Compound	Symmetry	Case	Functional	Surface energy [J/m²]
SrLaZnRuO6	P21	(011) face	r2SCAN	1.17